| formula | space group | case | functional | remark | result | expt. |
|---|---|---|---|---|---|---|
| Sc2YN3 | I4/mmm, #139 | - | PBEsol | - | lowest zone-center optical phonon frequency (negative if imaginary) 65.25 cm^-1 | - |
| Ti2Al3C4 | P6_3/mmc, #194 | - | PET-MAD-S 1.6 (machine-learned potential) | - | lowest zone-center optical phonon frequency (negative if imaginary) 67.99 cm^-1 | - |
| GaSbP2 | P-4m2, #115 | in the GaAlP2 lattice | PBEsol | - | lowest zone-center optical phonon frequency (negative if imaginary) -97.35 cm^-1 | - |
| InGa2Sb2As | Imm2, #44 | - | PBEsol | - | lowest zone-center optical phonon frequency (negative if imaginary) 51.33 cm^-1 | - |
| InGaS3 | R3c, #161 | +3% biaxial strain in (0001), no Poisson relaxation | PBEsol | - | lowest zone-center optical phonon frequency (negative if imaginary) 59.07 cm^-1 | - |
| Sc2AlN3 | I4/mmm, #139 | under uniaxial strain of +3% in the [110] direction | PBE | - | lowest zone-center optical phonon frequency (negative if imaginary) -175.6 cm^-1 | - |
| MgIn2H8 | P-3m1, #164 | - | rev-vdW-DF2 | - | lowest zone-center optical phonon frequency (negative if imaginary) -48.09 cm^-1 | - |
| cubic Laves phase lanthanum dialuminide | - | under an applied pressure of 4.5 GPa | PBEsol | - | lowest zone-center optical phonon frequency (negative if imaginary) 112.5 cm^-1 | - |
| ScAlN2 | P4/mmm | -1% uniaxial strain along [100] | PET-OMat-S (machine-learned potential) | - | lowest zone-center optical phonon frequency (negative if imaginary) 112.3 cm^-1 | - |
| BST50 | Amm2, #38 | under uniaxial strain of -4.5% in the [001] direction | PBEsol | - | lowest zone-center optical phonon frequency (negative if imaginary) -188.6 cm^-1; orientationally averaged electronic relative permittivity εr,∞ 6.596; isotropically averaged refractive index n(λ → ∞) 2.568 | Ba0.5Sr0.5TiO3 (alloy, Pm-3m): electronic permittivity = 5.72 (298 K, square of refractive index, film deposited at 40% OMR, refractive index squared); Ba0.5Sr0.5TiO3 (alloy, perovskite, Pm-3m): refractive index = 2.19 (film, at 850 nm, average over 800-900 nm, Swanepoel envelope) |
| L12 Pt3Ga | Pm-3m, #221 | - | PBEsol | - | lowest zone-center optical phonon frequency (negative if imaginary) 94.40 cm^-1 | - |
| Ca2PH | P3m1, #156 | - | vdW-DF-cx | - | lowest zone-center optical phonon frequency (negative if imaginary) 156.6 cm^-1 | - |
| LaFeSi | P4/nmm, #129 | under uniaxial strain of -0.5% in the [110] direction | MACE-MPA-0 (machine-learned potential) | - | lowest zone-center optical phonon frequency (negative if imaginary) 83.76 cm^-1 | - |
| LiNbO3-type magnesium metastannate | - | under uniaxial strain of -3% in the [0001] direction | PBE | doubtful | lowest zone-center optical phonon frequency (negative if imaginary) 186.7 cm^-1 | - |
| barium metasilicate | Amm2, #38 | - | rigid-ion Morse (force field) | - | lowest zone-center optical phonon frequency (negative if imaginary) 139.3 cm^-1 | - |
| ordered Sn0.5Ge0.5O2 | Cmmm, #65 | - | r2SCAN | - | lowest zone-center optical phonon frequency (negative if imaginary) 133.1 cm^-1 | - |
| hexagonal ZIS | P6_3mc, #186 | under uniaxial strain of -3% in the [1-100] direction | PET-OMat-S+D3(BJ) (machine-learned potential) | - | lowest zone-center optical phonon frequency (negative if imaginary) 12.41 cm^-1 | - |
| KNbSe2 | P63/mmc | -2% biaxial strain in the (0001) plane | PBE | - | lowest zone-center optical phonon frequency (negative if imaginary) 38.03 cm^-1 | - |
| AgAl3 | P4/mmm | -2% biaxial strain in the (001) plane | PET-OMAD-S (machine-learned potential) | - | lowest zone-center optical phonon frequency (negative if imaginary) 81.48 cm^-1 | - |
| RuPtPd2Si4 | Pm, #6 | - | PET-OMat-S (machine-learned potential) | - | lowest zone-center optical phonon frequency (negative if imaginary) 77.81 cm^-1 | - |
| Li2La2SnSi2 | Cmc2_1, #36 | - | PET-OMat-S (machine-learned potential) | - | lowest zone-center optical phonon frequency (negative if imaginary) 54.98 cm^-1 | - |
| HfZr3Ru2N6 | P-3m1, #164 | - | MACE-MPA-0 (machine-learned potential) | - | lowest zone-center optical phonon frequency (negative if imaginary) 45.66 cm^-1 | - |
| 4H-germanium | - | - | PBEsol | - | lowest zone-center optical phonon frequency (negative if imaginary) 42.47 cm^-1 | - |
| fluorite-type PtSn2 | - | under biaxial strain of -1.6% in the (001) plane | PET-OMat-S (machine-learned potential) | - | lowest zone-center optical phonon frequency (negative if imaginary) 119.0 cm^-1 | - |